Computed values

amorphous InGaZnO4 of low density (5.24 g/cm³), Ga atom (bonded to 4 O; 3.48 Å from the defect) at interstitial H (charge -1; as H on metal; nearest metals In at 1.7 Å, Ga at 3.1 Å, Ga at 3.5 Å, Zn at 3.7 Å and Ga at 3.7 Å) by DFT-r2SCAN (remark: not checked against measurements; a learned potential made the glass; usually not the lowest form at this charge; without the cell's charged background, about 0.2 eV higher per unit of positive charge; with the core hole its sign may differ) => initial-state Ga 1s binding-energy shift (relative to its element's mean in the defect-free film) 0.02 eV, initial-state Ga 1s binding-energy shift (relative to the same atom without the defect) 0.19 eV